{"compound": "conversion of adsorbed CH3N(CH)CH2 and adsorbed oxygen into adsorbed CH3N(C)CH2 and adsorbed OH on Mo(110)", "method": "rev-vdW-DF2", "remark": "this method missed its lab check", "activation energy relative to the separately adsorbed reactants [eV]": 1.16}
{"compound": "conversion of adsorbed Ru(CH3)Cl3 and adsorbed hydrogen into adsorbed RuCl3 and adsorbed CH4 on Ru(0001)", "method": "RPBE//rev-vdW-DF2", "remark": "the saddle is only one stage's, and another may be higher; DFT didn't follow the whole path", "activation energy relative to the separately adsorbed reactants [eV]": 0.47}
{"compound": "elementary step *Al(CH3)3Cl + *RhCl2 → *Al(CH3)2Cl + *Rh(CH3)Cl2 on the Rh(111) surface", "method": "RPBE//rev-vdW-DF2", "remark": "a pose with a barely broken bond is lower; only an estimate, as no saddle converged; further bonds break past the saddle", "activation energy relative to the separately adsorbed reactants [eV]": 0.27}
{"compound": "conversion of adsorbed C2H5 and adsorbed oxygen into adsorbed CH3CH and adsorbed OH on Ir(211)", "method": "r²SCAN+rVV10//rev-vdW-DF2", "remark": "the same calculation in rev-vdW-DF2 missed its lab check", "activation energy relative to the separately adsorbed reactants [eV]": 1.74}